Simulation summary

crystal	system	method	remark	pseudocubic lattice parameter, shortest axis [Å]	intermediate pseudocubic lattice constant [Å]	longest edge of the pseudocubic cell [Å]
ZrO2, tetragonal, S.G. P42/nmc, cation sites 6.25% Ge and 6.25% Ti	cell and ions relaxed to zero stress, single Zr28Ge2Ti2O64 SQS cell	LDA	not checked against measurements	5.000	5.022	5.105